DFT results

According to r²SCAN, CoY on amorphous SiO2 (remark: a learned potential made the glass) has an EWF of 3.06 eV, a vacuum WF of the gate electrode with the dielectric removed of 2.86 eV and an unrelaxed W_sep of 2.14 J m⁻².
At the r²SCAN level, palladium on top of a-HfSiO4 (remark: a learned potential made the glass; this method failed a lab check: effective work function on HfO₂) shows an EWF of 5.35 eV.